1. alpha-PdCl2(110), reaction Pd* + 2 Cl* + CH3OH(g) → Pd vacancy + PdCl(OCH3)(g) + HCl(g) at a top Pd atom (originally bonded to 4 Cl), cell area 1.55 nm²: r²SCAN+rVV10 (remark: this method missed its lab check on which materials etch) overall reaction energy per atom removed 5.75 eV
2. zinc-blende ZnS in F-43m, Al on Zn's site next to a vacancy of S, in its lowest form at each charge: r2SCAN (remark: the pair may not be bound; not checked against measurements) relaxation volume (charge +3, Fermi level at the valence band top) 29.6 Å³, relaxation volume (charge +3, Fermi level at the conduction band bottom) 57.7 Å³, slope of the formation energy with tensile biaxial strain in the (001) plane (charge +3, Fermi level at the valence band top) -117 meV/%, slope of the formation energy with tensile strain under uniaxial stress along [110] (charge +3, Fermi level at the valence band top, minimum over orientations) -66 meV/%, slope of the formation energy with tensile strain under uniaxial stress along [110] (charge +3, Fermi level at the valence band top, maximum over orientations) -55 meV/%
3. beta-Ga2O3 in C2/m, vanadium (V, which isn't a vacancy) on Ga's site, on the Ga site with 6 O neighbours at a mean 2.00 Å, net spin 0 μB at charge +2 and 1 μB at charge +1, in a metastable form at charge +2: HISS (remark: such values missed their lab check) relaxation energy (charge +2, from the geometry of charge +1) 1.25 eV, Huang Rhys factor (charge +2, from the geometry of charge +1) 34, effective phonon energy (charge +2, along the +2/+1 configuration coordinate) 32 meV, relaxation energy (charge +1, from the geometry of charge +2) 1.45 eV, Huang Rhys factor (charge +1, from the geometry of charge +2) 41, effective phonon energy (charge +1, along the +2/+1 configuration coordinate) 31 meV
4. polar o-HfO2 co-doped on the cation sublattice with Sc (9.38%) and V (9.38%), fully relaxed (zero stress), one Hf26Sc3V3O64 SQS realization, single ferroelectric domain, Voigt axes 1 ∥ long lattice vector and 3 ∥ P counted from fluorite: PBEsol (remark: not checked against measurements; functionals disagree widely) piezoelectric constant e33 -1.50 C/m²
5. surface reaction CH3CH(CH3)OH(ads) → CH3C(CH3)OH(ads) + H(ads) on Cp-covered Mo(110) (2.3 Cp nm⁻²), A = 1.75 nm²: optB88-vdW//rev-vdW-DF2 (remark: the same calculation in rev-vdW-DF2 missed its lab check on clean surfaces' barriers; the clean surface's cell may differ in width) energy of the transition state less that on the clean surface, both relative to the gas 0.23 eV
6. c-Si, carbon interstitial neighboring substitutional platinum, N↑ − N↓ equivalent to 0 μB at q = 0 and 1 μB at q = -1, higher-lying local minimum at q = -1: r2SCAN (remark: the same atoms are lower as another defect; the spin is unsure) mass-weighted displacement ΔQ between the charge states (0/-1) 0.93 amu^½ Å, largest displacement of an atom between the charge states (0/-1) 0.05 Å
7. polar o-ZrO2 co-doped on the cation sublattice with Mg (6.25%) and W (6.25%), cell and ions relaxed to zero stress, single Zr28Mg2W2O64 SQS cell: r²SCAN+rVV10 (remark: not checked against measurements) Hill bulk modulus 191 GPa, Hill shear modulus 100 GPa
8. gas-phase protonolysis TS for Ir(OH)3F3 + H2O → Ir(OH)4F2 + HF, quartet spin surface: ωB97X-D3(BJ) H-F distance (forming bond) 0.99 Å, H-F Mayer bond order (forming bond) 0.76
9. surface reaction CH3CH2I_ads → CH3CHI_ads + H_ads on Ir(111) with 11.6 × 10¹⁴ cm⁻² of preadsorbed F, A = 1.03 nm²: harmonic transition-state theory on optB88-vdW//rev-vdW-DF2 (remark: the same calculation in rev-vdW-DF2 missed its lab check on clean surfaces' barriers; any barrier to entering the layer is left out) log10 of the reaction probability per collision from the gas (300 °C, if the layer doesn't block it) 0.0
10. Mo3Si in Pm-3n, interstitial B, another low site, B next to 5 Mo and 2 Si, 1.51 Å from the nearest ideal Mo site: r2SCAN (remark: not checked against measurements) relative energy (above r2SCAN's most stable site, which has B next to 1 Si and 4 Mo; without zero-point energy) 0.08 eV
11. gas-phase oxidative-addition pathway from RuH2(PF3)3 + NH3 to RuH3(NH2)(PF3)3: ωB97M-V on a saddle from the learned potential OrbMol-v2 (remark: not checked against measurements; DFT didn't confirm this saddle) transition-state electronic energy relative to the separated reactants (triplet path) 302.4 kJ/mol
12. GaN(0001), with three F for every four top Ga atoms, etch step *GaF + *N + HF(g) + H2O(g) → *GaF-F + *N-H + H2O(g), where F is shared with Ga (HF splitting its H-F bond over GaF and N, with H2O as the proton's relay), at a site where one N atom starts bonded to Ga at 1.95, Ga at 1.97, Ga at 1.98, Ga at 1.99 Å, 1.05 nm² cell: RPBE//r²SCAN+rVV10 (remark: not checked against measurements; a barrierless path may exist; a higher saddle may lie on the way; a lower path may exist; other bonds change too; the barrier may be largely the molecule's release from another site; the polar slab has an unscreened field; the product isn't quite the equation's; the saddle covers only a later part of the step; the saddle covers only part of the step) reverse barrier (from the adsorbed products) 1.23 eV
13. wurtzite ZnO(10-10) bearing 11.9 F per nm² after fluorination, Cl atom (bonded to 2 Zn of the surface) of reacted HCl (split into Cl (on Zn) and H (on O)), surface concentration Γ = 0.75 nm⁻²: PBEsol ΔSCF on r²SCAN+rVV10 geometries (remark: not checked against measurements; the surface is metastable, as it has a lower form; other products may be lower) core-level Cl 2p3/2 binding-energy shift (relative to Cl bonded to H in gaseous HCl) -1.75 eV
14. WSi2 in I4/mmm, Rh on W's site, rich limits set by the pure elements or spontaneous vacancies, ignoring other compounds: optB86b-vdW on r²SCAN geometries (remark: not checked against measurements; may not be converged with the cell's size) solution energy (W-rich, Rh from bulk Rh) 0.80 eV, solution energy (Si-rich, Rh from bulk Rh) -0.12 eV
15. the reaction Ta(CH3)3(NH2)Cl2* → Ta(CH3)2(NH2)Cl2* + CH3* on N-terminated ε-TaN(10-11): harmonic transition-state theory on optB88-vdW//rev-vdW-DF2 (remark: the same calculation in rev-vdW-DF2 missed its lab check on barriers; a bond is so stretched that an adsorbate may be little more than its pieces; no saddle was found on the path; further bonds break past the saddle) log10 of the backward rate constant in s⁻¹ (300 °C, per site at unit coverages) -5.4
16. polar orthorhombic Pca21 phase of Hf0.5Zr0.5O2 with selenium on 3.12% of the anion sites, stress-free, single Hf16Zr16O62Se2 special quasirandom structure, collective polarization reversal through the nonpolar tetragonal intermediate: r²SCAN+rVV10 (remark: this method missed its lab check; the tetragonal structure is distorted; real films switch at far lower fields) intrinsic coercive field from the path's steepest slope (forward) 16.0 MV/cm, intrinsic coercive field from the path's steepest slope (backward) 14.1 MV/cm
17. amorphous oxide with a metal composition of In:Ga:Zn = 2:3:1, Ga atom (neighbours O at 1.80, 1.81, 1.89 and 1.90 Å; nearest metal Ga at 3.02 Å; 3.24 Å from the defect) at interstitial H (charge +1; as a hydroxyl; nearest metals Ga at 2.6 Å, In at 2.7 Å, In at 2.7 Å, Zn at 3.2 Å and Ga at 3.2 Å): r2SCAN (remark: such values missed their lab check; a learned potential made the glass; includes a lasting rearrangement of the glass) quadrupole coupling C_Q of ⁷¹Ga 22.6 MHz, field-gradient asymmetry η 0.66
18. (110) surface of tungsten, initially bare, with 7.1 chlorine atoms added per square nanometer, recoil ejection of WCl2 from the surface, WCl2 kicked as a unit along the outward surface normal, shared ligands included, bound by 10 W-W and 4 Cl-W bonds, W 1.93 Å below the topmost atom, 0.85 nm² supercell, T = 0 K, one 11.87 eV recoil trajectory: r²SCAN molecular dynamics kinetic energy of the WCl2 along the normal (at 207.97 fs) 0.80 eV, kinetic energy of the WCl2 along the normal (at 283.88 fs) 0.43 eV
19. a single Ga adatom on Au(100): r²SCAN+rVV10 distance to the nearest Au atom (at its lowest site) 2.54 Å, height above the clean surface's outermost atom (at its lowest site) 1.36 Å, Bader charge (at its lowest site) 0.60 e, magnitude of its Hirshfeld spin moment (at its lowest site) 0.00 μB
20. pristine Cu2O(111), ordered monolayer of the carboxylic acid C7HF5O2 (R-COOH → RCOO* + H*, R = pentafluorophenyl, H* on a surface anion): rev-vdW-DF2 (remark: not checked against measurements; a non-stoichiometric surface may be more stable; a small difference, which magnifies errors; at one density or more, includes a rearrangement of the surface; at one density or more, protons moved, so the layer isn't quite the equation's product) reaction energy per added molecule (on going from 2.15 to 3.23 per nm², negative if favourable) -2.3 eV
21. antipolar Pbca-Hf0.5Zr0.5O2 with 12.5% of the host cations replaced by gadolinium and 3.12% of the oxygen sites left vacant to compensate, Hf14Zr14Gd4O62 SQS supercell, one configuration, matched to the polar phase's (001) plane at -2% biaxial strain, own lowest-energy orientation: r²SCAN+rVV10 effective coordination number of O 3.3, mean bond length of O 2.142 Å
22. Al3Ti in I4/mmm, No. 139, anti-site disordering, D0₂₂ lattice, degree of long-range order 0.75 (1 ordered, 0 fully disordered), ferromagnetically initialized, without thermal displacements, directional average, both spin channels combined in parallel: PBEsol + Kubo-Greenwood (remark: not checked against measurements; spin mixing could raise it; relaxed without spin) residual resistivity 160 μΩ cm
23. hydroxylated monoclinic ZrO2(-111), with 4.5 bridging OH per nm², reaction O-H* + ZrBr4 → O-ZrBr3* + HBr (first ligand exchange), 1.33 nm² cell: transition-state theory on RPBE//r²SCAN+rVV10 (remark: r2SCAN+rVV10 missed its lab check on barriers) log10 of the rate constant of crossing the barrier in s⁻¹ (from the adsorbed state, 100 °C) 3.2, log10 of the rate constant of crossing the barrier in s⁻¹ (from the adsorbed state, 200 °C) 5.1, log10 of the rate constant of crossing the barrier in s⁻¹ (from the adsorbed state, 300 °C) 6.3, log10 of the rate constant of crossing the barrier in s⁻¹ (from the adsorbed state, 400 °C) 7.1
24. anatase TiO2 in I41/amd, F on O's site next to Mg on Ti's site, charge 0, spin 1/2, about C2v symmetry, nucleus: O with 2 Ti at 2.07 Å and 1 Mg at 2.17 Å, with the most spin: DD-PBE0 on HSE06 geometries (remark: this charge is never the stable one) isotropic ¹⁷O hyperfine coupling a -41.7 MHz, axial ¹⁷O hyperfine coupling b (A∥ = a + 2b) -127 MHz, quadrupole coupling eQVzz/h of ¹⁷O -14.3 MHz, net spin on the atom (in its Voronoi cell) 0.861 electrons